First-principles data

ωB97M-V/SMD//B3LYP-D4 with no outer waters gives the aqueous [Pb(H3SiO4)2(H2O)2] complex (distorted seesaw, singlet, ligand bound by 2 O, protonated at O ×6; ligand, in any protonation state: silicate) a minimum ligand O–Pb bond order (Wiberg) of 0.42, a max. Wiberg bond order Pb···O (ligand) of 0.49, a lowest Pb–O(H2O) WBI of 0.13 and a WBI_max(Pb–OH₂) of 0.20.